Calculated properties

A surface Zn atom (bonded to 2 O and 2 F, and to F of the adsorbate; 2.7 Å below the adsorbate-free surface's top heavy atom) beside reacted HF (split into F (on Zn) and H (on O)) on fluorinated hexagonal (wurtzite) ZnO(10-10) with a surface F density of 11.9 nm⁻² (surface coverage 0.75 nm⁻²) was studied in HSE06 ΔSCF on r2SCAN+rVV10 geometries (remark: its lab check passed, but had no case like this; the surface is metastable, as it has a lower form; other products may be lower), where its EB(Zn 2p3/2) − EB(substrate Zn 2p3/2) equals 0.88 eV.